Simulation summary

gas-phase conversion of BCl<sub>3</sub> to BCl<sub>2</sub>NH<sub>2</sub> via protonolysis by NH<sub>3</sub> with release of HCl by ωB97M-V//ωB97X-D3(BJ) -> reaction enthalpy at 298 K -55.1 kJ/mol, Gibbs energy of reaction at 100 °C and 1 bar -54.7 kJ/mol, Gibbs energy of reaction at 200 °C and 1 bar -54.7 kJ/mol, Gibbs energy of reaction at 300 °C and 1 bar -54.8 kJ/mol, Gibbs energy of reaction at 400 °C and 1 bar -55.1 kJ/mol
gas-phase reaction Sn(NMe2)4 + H2O → Sn(NMe2)3(OH) + HNMe2 by ωB97M-V//PBE0-D3(BJ) (remark: not checked against measurements) -> reaction enthalpy at 298 K -23.6 kJ/mol, Gibbs energy of reaction at 298 K and 1 bar -39 kJ/mol, Gibbs energy of reaction at 500 K and 1 bar -50 kJ/mol, Gibbs energy of reaction at 700 K and 1 bar -61 kJ/mol
gas-phase conversion of Al(CH<sub>3</sub>)<sub>2</sub>Cl to Al(CH<sub>3</sub>)<sub>2</sub>I via protonolysis by HI with release of HCl by PBE0-D3(BJ)//ωB97X-D3(BJ) -> reaction enthalpy at 298 K 9.3 kJ/mol
gas-phase reaction Al(hfac)Cl2 → Al(CF3C(O)CHCO)Cl2 + CF3, hfac: hexafluoroacetylacetonate by ωB97M-V//PBE0-D3(BJ) (remark: not checked against measurements) -> reaction enthalpy at 298 K 399.9 kJ/mol
gas-phase insertion reaction of SiF<sub>2</sub> with MoO<sub>2</sub>F<sub>2</sub> giving MoO<sub>2</sub>(SiF<sub>3</sub>)F by CCSD(T)//ωB97X-D3(BJ) (remark: the same calculation in ωB97M-V missed its lab check on transition metals' reaction enthalpies; a species has a lower, rearranged form) -> reaction enthalpy at 298 K -165.8 kJ/mol
gas-phase reaction AlH2F → AlH + HF by RPBE//PBE0-D3(BJ) (remark: the same calculation in ωB97M-V missed its lab check) -> reaction enthalpy at 298 K 279.8 kJ/mol
gas-phase reaction CH3CH2CH2CH3 → CH3CH2CH2 + CH3 by r²SCAN-D4//PBE0-D3(BJ) (remark: not checked against measurements) -> reaction enthalpy at 298 K 336.7 kJ/mol
gas-phase reaction SiMe2(OMe)2 + HF → SiMe2F(OMe) + MeOH by CCSD(T)//PBE0-D3(BJ) (remark: not checked against measurements) -> reaction enthalpy at 298 K -40.3 kJ/mol